DFT results

Compound  Space group  System  Theory  Remark  Result
TaVO$_5$  Pnma  -  WC  doubtful: it includes the strain energy of another functional's geometry  ΔH$_f$ -2.74 eV atom⁻¹
PdIr$_3$Si$_4$  Pm  -  PBE  -  calculated bandgap 0.00 eV
Ge2CO2  I-4m2  sheet, 3 layers  SCAN  doubtful  hole conductivity effective mass (directional harmonic mean) 0.525 m_0
InBi (1 0 0) surface  P4/nmm  9.8 Å film  WC  doubtful: it includes the strain energy of another functional's geometry  surface formation energy 0.49 J/m^2
TiCrC$_2$ (11$\bar{2}$0) surface  R$\bar{3}$m  5.9 Å film  PET-OMat-S (machine-learned potential)  -  surface formation energy 2.47 J/m^2
Sr2PdO3  Immm  (010) surface, 7.9 Å film  PBEsol  -  WF 3.32 eV
K$_2$MnF$_4$ (0 0 1) surface  I4/mmm  6.6 Å film  PBEsol  -  average nearest-neighbor distance ⟨d$_{NN}$⟩ 2.288 Å; distance between the top and bottom atomic planes of the slab 4.148 Å; minimum distance between any two atoms 2.074 Å
TiGe2O6  C2  -  PBEsol  doubtful  electron effective mass m* 1.20 m_0
ZrMoS$_4$  P$\bar{6}$m2  neutral Va$_\text{S}$ defect (next to 3 Zr), 24-atom cell  LDA  doubtful: the average over energy may be far from the value at the Fermi level itself, and can even change the other way  D(E) averaged from about 0.4 eV below to about 0.4 eV above E$_F$ 0.294 states/eV per atom
BaPI (0 1 0) surface  Cc  5.1 Å film  PET-OMAD-S (machine-learned potential)  doubtful: the cells may differ in a second way, such as a distortion that only some of them made, so their differences needn't come from the stated change  surface formation energy 0.05 J/m^2
ZrSSe  Imma  neutral Va$_\text{Se}$ defect, 24-atom cell  r2SCAN  -  average outward relaxation of the first-neighbor shell around the defect 0.319 Å; maximum change in position of a host atom 0.365 Å
Li3AsO4  Pmn21  N substituting for O (site 3 of 3), 1 in 16  MACE-MPA-0 (machine-learned potential)  -  substitution energy E$_{sub}$ 4.91 eV
LaY4N5  R-3m  (11-20) surface, 7.0 Å film  r2SCAN+rVV10  -  EA 1.71 eV
CdHgSTe  P3m1  neutral S$_\text{Cd}$ defect, 36-atom cell  PBEsol  -  average outward relaxation of the first-neighbor shell around the defect -0.125 Å; maximum change in position of a host atom 0.386 Å
ferroelectric LiNbO$_3$  R3c  Hg$_\text{Li}$ defect, 1 in 8  LAK  doubtful: it includes the strain energy of another functional's geometry  substitution energy E$_{sub}$ 6.58 eV
ScCu$_2$GaO$_4$ (11$\bar{2}$0) surface  P$\bar{3}$m1  6.2 Å film  HSE06  -  ionization potential (IP) 5.13 eV
HfZr$_2$Se$_6$  R$\bar{3}$  atomically thin sheet, 3 layers  r2SCAN+D3(BJ)  -  ionization potential (IP) 5.92 eV
CuSnO2  P4mm  -  LDA+U  -  D(E) averaged from about 0.2 eV below to about 0.2 eV above E$_F$ 0.424 states/eV per atom; mean Fermi velocity ⟨v$_F$⟩ 3.361 10⁵ m/s
SrAg$_4$PbO$_4$  C2  -  PBE  -  unit-cell edge length a 8.927 Å; unit-cell parameter b 8.990 Å; c 6.412 Å
Pb$_2$CdS$_2$Se  P3m1  -  r2SCAN  -  calculated widest DOS gap near the Fermi level E$_F$ 1.012 eV; calculated gap between the highest occupied and lowest unoccupied levels 1.012 eV
YVO$_4$  I4$_1$/amd  -  PW91  -  ΔH$_f$ -3.13 eV atom⁻¹
PdNiSi2  P21/m  Ga substituting for Si (8-fold site), 6.25% Ga  PBE  -  unit-cell edge length a 5.449 Å; unit-cell parameter b 3.394 Å; c 5.950 Å; average nearest-neighbor distance at the 8-coordinate dopant site 2.572 Å; volume change per atom 0.494 %
HfGeO4  I41/a  Nb substituting for Hf, 1 in 4  r2SCAN  -  net μ$_{spin}$ per cell 1 Bohr magnetons; largest on-site spin moment 0.552 Bohr magnetons
MgCdZnTe$_3$  P3m1  -  PBE0@PBE  -  calculated smallest valence-to-conduction band gap at the same k-point 2.411 eV
wolframite-type ScNbO$_4$ (0 0 1) surface  P2/c  10.1 Å film  HSE06  -  ionization potential (IP) 7.79 eV
Cd$_2$Br$_3$Cl  -  atomically thin sheet  PBE+D3  -  ionization potential (IP) 7.27 eV
ThRhAl  P31m  neutral Va$_\text{Th}$ defect, 27-atom cell  PBEsol  -  D(E) averaged from about 0.4 eV below to about 0.4 eV above E$_F$ 0.718 states/eV per atom
MnZnPCl  R3m  sheet, 1 layer  LDA  not the ground state  largest on-site spin moment 4.150 Bohr magnetons
L11 PtCu  -  -  PBE  -  ΔH$_f$ -0.17 eV atom⁻¹
Ti$_4$Si$_3$Ge  P2/m  Ta$_\text{Ti}$ defect (site 1 of 2), 12.5% Ta  PBEsol  -  D(E) averaged from about 0.4 eV below to about 0.4 eV above E$_F$ 0.580 states/eV per atom
β-InSe  P63/mmc  sheet, 1 layer  HSE06+D3(BJ)-ATM  -  ionization potential (IP) 6.55 eV
B4N3P  P3m1  (11-20) surface, 5.4 Å film  r2SCAN  -  EA 3.98 eV